Si(001) covered by ZrSi2, with segregated Mg by r2SCAN with HSE06 band edges (remark: this method failed its lab check) → electron barrier 0.43 eV, hole barrier 0.69 eV
α-Ga2O3(11-20) covered by HfSi by DFT-r2SCAN → interface energy -3.14 J/m²
cubic TiRu(111)/trigonal Ag2BaS2(0001) junction by r2SCAN+rVV10 → shortest distance across 2.42 Å, interface dipole -0.15 eV
antiperovskite Ti3InN(100)/tetragonal InGaSb2(001) [zincblende (100)] junction by r2SCAN+rVV10 (remark: this method failed a lab check: work of separation) → work of separation 2.16 J/m²
cubic Mo3Ga(111)/trigonal HfS2(0001) stack by r2SCAN+rVV10 with HSE06 band edges (remark: this method failed a lab check: a barrier's change between two metals on one substrate) → electron barrier 0.24 eV, hole barrier 1.61 eV
SiGe(001) covered by YB12 by r2SCAN with HSE06 band edges (remark: this method failed its lab check) → electron barrier 0.64 eV, hole barrier 0.39 eV
monoclinic ZrO2(11-1)/cubic Tl2PtCl6(100) junction by r2SCAN+rVV10 → work of separation 0.29 J/m², shortest distance across 2.62 Å, interface dipole 0.04 eV
KTaO3/CaHfO3 on KTa0.5Sb0.5O3(001) by a dielectric-dependent hybrid + SOC (remark: this method failed a lab check: barrier for electrons) → electron barrier from the first layer into the second 2.714 eV